When monoclinic Ba4Zn2As3P (Cm) is calculated with r2SCAN, the volume is 30.2 Å³/atom.
When tetragonal Sc3Zn2Cd (P4/mmm) is calculated with r2SCAN, the phonon-limited resistivity at 300 K is 26.5 μΩ cm.
We ran LDA on cubic Mo3Rh (Fm-3m) and found that its formation energy is 0.20 eV/atom.
When corundum V2O3 (R-3c) (-3% biaxial strain in the (10-10) plane) is calculated with PBEsol, the lattice constant c is 13.80 Å, the density is 5.450 g/cm³, the mean distance to the nearest neighbour is 1.919 Å, the shortest distance from O to its first shell of neighbours is 1.918 Å, the longest distance from O to its first shell of neighbours is 2.010 Å and the strain normal to the (10-10) plane is 3.679 %. As measured, unstrained V2O3 (R-3c) has a density of 4.87 g/cm³ (293 K). As measured, unstrained V2O3 (corundum, R-3c) has a = 4.952, c = 14.005 Å (298 K).
When monoclinic TaWSe3S (Pm) ((001) in-plane biaxial strain of -1.5%) is calculated with rVV10, the volume is 20.8 Å³/atom.
We ran PBEsol on InYTe2 (R3m) and found that its shear modulus (Hill average) is 18.77 GPa, its Young's modulus (Hill average) is 47.18 GPa, its elastic constant C11 is 49.90 GPa, its elastic constant C12 is 17.57 GPa, its elastic constant C13 is 23.06 GPa and its elastic constant C33 is 68.99 GPa.
We ran PBEsol on tetragonal In3AlSb4 (I-42m) (remark: without LO-TO splitting) and found that its highest zone-center phonon frequency is 297 cm-1.
We ran SevenNet-l3i5+D3(BJ) (machine-learned potential) on Na6OSe2 (P-3m1) and found that its bulk modulus is 34 GPa.
When monoclinic Hg3PClI2 (Pm) is calculated with PBEsol, the transverse speed of sound in a polycrystal is 0.913 km/s and the elastic Debye temperature is 95.84 K.
We ran PET-OMAD-S (machine-learned potential) on cubic aluminium nitride (F-43m) (strained +3.6% in shear between [001] and [110]) and found that its energy relative to the unstrained cell is 6.925 meV/atom and its shear stress is 5.892 GPa.
We ran PBEsol on NaAgLiRhH6 (P3m1) and found that its mean electron effective mass is 0.54 m_e.
When cubic TiNbF6 (Fm-3m) is calculated with WC, the largest spin moment on one atom is 0.924 μB.
We ran PET-OMAD-S (machine-learned potential) on CaAuLi (Imm2) (on the lattice of CaAuAg) and found that its lowest optical phonon at the zone centre (negative if imaginary) is 49.55 cm⁻¹.
When tetragonal MgCd2HgSe4 (I-42m) is calculated with LDA (remark: without LO-TO splitting), the highest zone-center phonon frequency is 290 cm-1.
We ran PBEsol on TaNb2Au6Ga3 (Cmmm) and found that its volume is 16.8 Å³/atom.
When trigonal CsTlTiF6 (P312) is calculated with PET-MAD-S 1.6 (machine-learned potential), the bulk modulus is 18 GPa.
We ran PBEsol on Ga5As3Sb2 (R3m) (remark: without LO-TO splitting) and found that its highest zone-center phonon frequency is 254 cm-1.
When tetragonal Zr2PdCu3In2 (P-4m2) is calculated with LAK (remark: doubtful: it includes the strain energy of another functional's geometry), the formation energy is -0.33 eV/atom.
We ran LDA on Ba2SbAsO6 (Fm-3m) and found that its bulk modulus is 157 GPa.
When cubic Rb2CaCdF6 (Fm-3m) is calculated with PBEsol, the mean electron effective mass is 0.53 m_e.
When monoclinic CsKPb2O3 (C2) is calculated with LDA, the formation energy is -1.48 eV/atom.
We ran r2SCAN on AlPOTeSe2 (P1) and found that its density is 3.809 g/cm³, its mean distance to the nearest neighbour is 1.964 Å, its lattice constant a is 5.479 Å, its lattice constant b is 5.879 Å, its lattice constant c is 6.221 Å and its mean distance from Se to its 2 nearest neighbours is 2.317 Å.
We ran optB86b-vdW on tetragonal BeCu2SnTe4 (I-42m) and found that its volume is 27.1 Å³/atom.
We ran MACE-MPA-0 (machine-learned potential) on trigonal CsLiZnO2 (P3m1) (remark: without LO-TO splitting) and found that its highest zone-center phonon frequency is 500 cm-1.
We ran r2SCAN on rhombohedral VSiC2 (R3m) and found that its resistivity times mean free path, ρλ (in the basal plane) is 17.02 10⁻¹⁶ Ω m² and its resistivity times mean free path, ρλ (along c) is 11.97 10⁻¹⁶ Ω m².
We ran PBEsol on orthorhombic Zr2Ti3VO2 (Imm2) and found that its lowest optical phonon at the zone centre (negative if imaginary) is 139.9 cm⁻¹.
When tetragonal Ta5V (P4/mmm) is calculated with PBEsol, the density of states within about 0.2 eV of the Fermi level is 1.431 states/eV per atom.
We ran rVV10 on trigonal TiMnTe4 (P-3m1) and found that its bulk modulus is 33 GPa.
We ran EV93 on monoclinic K2CdThS4 (P2/m) and found that its mean electronic relative permittivity is 4.601 and its long-wavelength refractive index (mean over directions) is 2.145.
We ran r2SCAN on NbVRh2Pt2Zn2 (C222) and found that its lattice constant a is 5.596 Å, its lattice constant b is 7.347 Å, its lattice constant c is 5.602 Å, its density is 12.55 g/cm³ and its mean distance to the nearest neighbour is 2.692 Å.
When LiFeF4 (I-4) is calculated with HSE06, the net magnetic moment is 0.83 μB/atom.
When trigonal YTlGeI6 (P312) is calculated with LDA, the volume is 38.9 Å³/atom.